Crystal, System, Method, Remark, Reaction energy (from the separated reactants to the adsorbed products) [eV]
F-terminated amorphous HfO₂ (6.7 F nm⁻²), "reaction HfCl4 → HfCl4* (between the inhibitors) at a full inhibitor layer of aniline (bound by aniline → aniline*; 3.3 per nm²), less one molecule per cell,, 1.19 nm² cell", HSE06-D3(BJ)//r2SCAN+rVV10, not checked against measurements; one patch of a glass that a learned potential made; the slab has a lower form, -2.23